Compound & System & Method & Remark & Result \\
\hline
gallium arsenide (GaAs) & N at an interstitial site, charge -1, Cs symmetry, local vibrational mode: the 2nd highest of 3 & DFT (r2SCAN) & - & harmonic ¹⁴N → ¹⁵N isotope shift for the defect N atom -18.6 cm^-1 \\
gallium nitride (GaN) & B on the Ga site, charge +1, C3v symmetry, local vibrational mode: the 5th highest of 6, in a phonon gap & DFT (r2SCAN) & its lab check passed, but had no case like this & isotopic shift Δν in the harmonic approximation (¹⁰B relative to ¹¹B at the B atom of the defect) 5.8 cm^-1 \\
zinc-blende SiC & N at an interstitial site, 3C polytype, charge -1, C1 symmetry, local vibrational mode: the highest of 2 & DFT (r2SCAN) & - & harmonic ¹⁴N → ¹⁵N isotope shift for the defect N atom -30.3 cm^-1; isotopic shift Δω in the harmonic approximation (¹³C relative to ¹²C at a site 1.43 Å from the N of the defect) -13.2 cm^-1 \\